r2SCAN gives Ti<sub>4</sub>CuGe<sub>3</sub> (I4/mcm) a product of resistivity and electron mean free path along the least favourable axis of 26.2 ×10⁻¹⁶ Ω m² and a spin polarisation of the current of 11 %. r2SCAN gives Ca2Pt3AuAl4 (P-4m2) a product of resistivity and electron mean free path along the least favourable axis of 25.0 ×10⁻¹⁶ Ω m².